DFT results

When tetragonal PbZnSe₂ (No. 122) is calculated with WC, the calculated smallest direct gap is 1.229 eV. When C5H14ClN3 (P21/c) (at 6 GPa) is calculated with DSH, the calculated smallest direct gap is 7.778 eV. When rhombohedral SnSc₆Te₁₀ (No. 166) (biaxial ε∥ = -1.5%, (0001) plane) is calculated with HSE06+D3, the calculated smallest direct gap is 1.391 eV, the energy relative to the unstrained cell is 3.784 meV/atom and the mean in-plane stress, positive in tension is -1.308 GPa. We ran HSE on monoclinic Mg₂Ta₂O₇ (No. 12) (uniaxially strained by -1.5% along [100], zero transverse strain) and found that its calculated smallest direct gap is 5.525 eV and its median energy of the optical transitions is 10.53 eV. When Ca3In2O6 (I4/mmm) is calculated with GGA-PBEsol, the calculated smallest direct gap is 1.900 eV. We ran HSE06+D3 on trigonal In₄Ga₂Te₃Se₃ (No. 156) (biaxial ε∥ = -2.4%, (0001) plane) and found that its calculated smallest direct gap is 1.368 eV, its energy relative to the unstrained cell is 9.892 meV/atom and its mean in-plane stress, positive in tension is -2.214 GPa. When orthorhombic phosphorus trifluoride (No. 40) (biaxial ε∥ = -1.5%, (100) plane) is calculated with TASK, the calculated smallest direct gap is 7.465 eV. We ran PBEsol+D3 on cubic krypton (No. 225) (at a pressure of 3 GPa) and found that its calculated smallest direct gap is 7.311 eV. Measurements on Kr (solid, Fm-3m) at ambient pressure find a band gap of 11.7 eV (from Wannier series limit, n=2 and 3 lines, optical exciton series). We ran LDA on rhombohedral Mg₂ZrSiO₆ (No. 146) and found that its calculated smallest direct gap is 4.665 eV. When orthorhombic Ga₅N₂P₂As (No. 44) (-2% [010] uniaxial strain) is calculated with GW (G₀W₀@r2SCAN), the calculated smallest direct gap is 1.239 eV. We ran HSE06+D3(BJ) on monoclinic HfPtSe₄ (No. 12) and found that its calculated smallest direct gap is 1.213 eV. When Ti2NbVO8F2 (Cm) is calculated with HSE, the calculated smallest direct gap is 3.857 eV.